Y3Ge5/Ga2AsSb (001) interface | r2SCAN with HSE06 band edges (remark: this method failed a lab check: a barrier's change between two contacts on one III–V crystal; this method failed a lab check: a barrier's change between two nitrides or other such compounds on Si or Ge) | φ_Bn -0.0555 eV | φ_Bp 0.467 eV